Ga2 Ru3 V1 (space group P4/mmm), 99Ru Mössbauer spectroscopy | r2SCAN | site-averaged isomer shift δIS (rel. to Ru metal): -0.36 mm/s
Ba2 Cr2 Cs1 H11 (space group I4/mmm) | r2SCAN | energy above the ground-state hull: 0.0 meV per atom | crystal binding energy relative to isolated atoms: 2.73 eV atom⁻¹ | mass density: 3.46 g/cm3